First-principles data

According to PBEsol, Ga3Al5N8 (P1) (P1 order with 58% unlike pairs) has a mean atomic volume of 10.8 Å³/atom.
At the SevenNet-l3i5 (machine-learned potential) level, monoclinic Bi3Cd4SbO14 (C2/m, no. 12) shows a mean atomic volume of 14.1 Å³/atom.
At the LDA level, tetragonal Na2SiMoN4 (I-4, no. 82) shows a calculated band gap of 2.37 eV.
According to GLLB-SC, monoclinic CoI3 (C2/m, no. 12) (uniaxial strain ∥ [010]: +1.6%) has a calculated band gap of 1.02 eV.
According to HSE06, rhombohedral Zr3PtS6Se2 (R-3m, no. 166) has a formation energy of -1.27 eV per atom.
According to rev-vdW-DF2, HfSe3 (P21/m) (-1.5% uniaxial strain along [010]) has a mean atomic volume of 23.1 Å³/atom.
At the HSE03 level, tetragonal Cd2ZnTi (P4/mmm, no. 123) (remark: doubtful: differences from other cells or methods may come from unequal k-meshes, smearings or other settings) shows a second-order elastic constant C44 of 53.48 GPa.
According to revTPSS, Sn2Si4GeC (Pm) (at 6 GPa) has a calculated band gap of 0.00 eV.
According to HSE06, rhombohedral CdNa4As2 (R-3m, no. 166) (under biaxial strain of +2.4% in the (0001) plane) has a calculated band gap of 1.01 eV.
According to r²SCAN0, tetragonal CaSrSb (I4/mmm, no. 139) has a calculated minimum direct band gap of 1.510 eV.
According to r2SCAN, tetragonal AlCo3Mo2 (P4/mmm, no. 123) has an electronic DOS in a window of about ±0.2 eV centered on the Fermi energy of 0.442 states/eV per atom and a relative energy vs. the Cmmm polymorph of -90.84 meV atom⁻¹.
According to PBE, orthorhombic Co4Nb3B5C2 (Cmcm, no. 63) has a length of lattice vector a of 3.203 Å, a b lattice parameter of 17.96 Å and a unit-cell parameter c of 9.047 Å.